We ran r2SCAN on cubic barium tin oxide (BaSnO$_3$) (Pm-3m) (12 GPa) and found that its lattice constant a is 4.047 Å, its density is 7.616 g/cm³, its mean distance to the nearest neighbour is 2.191 Å and its mean distance from the Sn site to its 6 nearest neighbours is 2.024 Å. In the lab, BaSnO3 (cubic, Pm-3m) at ambient pressure shows a = 4.117 Å. In the lab, BaSnO3 (perovskite type, Pm-3m) at ambient pressure shows a density of 7.232 g/cm³ (X-ray cell volume). We ran r2SCAN on rhombohedral MgZnSe$_2$ (R3m) and found that its lowest optical phonon at the zone centre (negative if imaginary) is 42.13 cm⁻¹, its mean electronic relative permittivity is 5.244, its long-wavelength refractive index (mean over directions) is 2.290 and its birefringence (extraordinary less ordinary index) is -0.051. We ran PET-OMat-S (machine-learned potential) on monoclinic Sc$_2$CuC$_2$ (C2/m) (-3% [001] uniaxial strain) (remark: doubtful: it relaxed to a cell whose proportions differ from the given one's by over 8%) and found that its volume is 13.3 Å³/atom. We ran AM05 on tetragonal YScPt$_2$ (P4/mmm) (remark: doubtful: it includes the strain energy of another functional's geometry) and found that its formation energy is -1.15 eV/atom. When monoclinic Nb$_3$VSe$_{10}$ (Pm) (biaxially strained by +2% in the (001) plane) is calculated with r2SCAN (remark: doubtful: the gap is so narrow that the bands may be crossed or inverted), the theoretical band gap is 0.07 eV. We ran PET-OMat-S (machine-learned potential) on orthorhombic Ca$_2$FeO$_3$ (Immm) and found that its bulk modulus is 87 GPa. When Hf2Ni2AlAs (I-42d) (+2% uniaxial strain along [001]) is calculated with r2SCAN (remark: doubtful), the mean electron effective mass is 0.54 m_e. When orthorhombic VRuCrPt (Pmmm) is calculated with RPA@PBEsol (remark: doubtful: it includes the strain energy of another functional's geometry), the formation energy is -0.28 eV/atom. When monoclinic ScTi$_5$N$_6$ (C2/m) is calculated with r2SCAN, the shortest distance from N to its first shell of neighbours is 2.105 Å and the longest distance from N to its first shell of neighbours is 2.178 Å. When tetragonal GdAu$_2$Ge$_2$ (I4/mmm) is calculated with PET-OMat-S (machine-learned potential), the volume is 20.7 Å³/atom. We ran r2SCAN on monoclinic Ag$_2$HgSnSTe$_3$ (Cm) (biaxially strained by +0.8% in the (010) plane) (remark: doubtful: the gap is so narrow that the bands may be crossed or inverted) and found that its theoretical smallest direct gap is 0.130 eV. We ran TASK on 3R-Lu$_2$CCl$_2$ (+2% uniaxial deformation along [1-100], cell otherwise fixed) (remark: doubtful) and found that its hole mass (harmonic mean over directions) is 1.106 m_e.